Computed values

* Yb4Os7Ge6 [Im-3m]: r²SCAN+SOC density of states within about 0.4 eV of the Fermi energy 2.062 states/eV per atom
* KNaLaNbO$_{5}$ [P4/nmm, tetragonal], $\mathrm{Mo_{Nb}}$ center, 1 in 4: r2SCAN cell parameter a 5.794 Å, length of lattice vector c 8.248 Å, ⟨d⟩ from the doped site to its 5 NNs 1.920 Å, relative variation of the volume per atom -0.347 %